Au5Pt3Sr8As8 (Amm2, no. 38) by r2SCAN (remark: doubtful: it includes the strain energy of another functional's geometry) -> energy of mixing from SrPtAs and SrAuAs in the P63/mmc structure -5.143 meV/atom